The reaction N-SiH2Cl* + H → N-SiHCl* + H2 (hydrogen abstraction by a radical; following N-H* + SiH2Cl2 → N-SiH2Cl* + HCl; the grafted Si is bonded to one NH of the surface) on β-Si3N4(0001) with 6.0 NH2 and 6.0 NH per nm² (1.50 nm² cell) was studied in ωB97M-V//r2SCAN+rVV10 with a CCSD(T) cluster correction (remark: not checked against measurements), where its activation barrier (from the adsorbed state) equals 0.13 eV, its transition-state energy (relative to the separated reactants) equals 0.14 eV, its reverse barrier (from the adsorbed products) equals 0.70 eV and its overall barrier (largest rise from any state to a later one, desorption included) equals 0.14 eV.